Task: estimate the DFT-r2SCAN result for substitutional B on Si sites at the (114)[1-10] symmetric tilt grain boundary of C11b-WSi<sub>2</sub> (substitutional solute on the Si sublattice at the boundary plane, 0.82 nm²/solute) (remark: not checked against measurements; the solute relaxes over 1 Å off that site).
Answer: E<sub>seg</sub> vs. substitutional solute in bulk WSi<sub>2</sub> (E<sub>seg</sub> < 0: segregation favored) -1.08 eV